{"compound": "BeTi2O2(AsO4)2", "space_group": "Fdd2", "method": "DFT-r2SCAN", "average volume per atom [Å³ per atom]": 12.1}
{"compound": "calcium carbide Ca2C3", "space_group": "I4/mmm", "method": "DFT-r2SCAN", "average volume per atom [Å³ per atom]": 14.9}
{"compound": "tetragonal perovskite BiCoO3", "method": "r2SCAN+U", "average volume per atom [Å³ per atom]": 13.2}
{"compound": "CsTcH8", "space_group": "R3m", "method": "DFT-r2SCAN", "average volume per atom [Å³ per atom]": 13.7}
{"compound": "titanium tantalum carbide TiTa4C5", "space_group": "C2/m", "method": "r2SCAN+rVV10", "average volume per atom [Å³ per atom]": 10.9}
{"compound": "Sr2Mn2CP2", "space_group": "C2/m", "method": "DFT-r2SCAN", "average volume per atom [Å³ per atom]": 21.4}
{"compound": "Li8NdC", "space_group": "I4/mmm", "method": "r2SCAN+rVV10", "average volume per atom [Å³ per atom]": 21.1}
{"compound": "SiPN3", "space_group": "Cc", "method": "DFT-r2SCAN", "average volume per atom [Å³ per atom]": 11.2}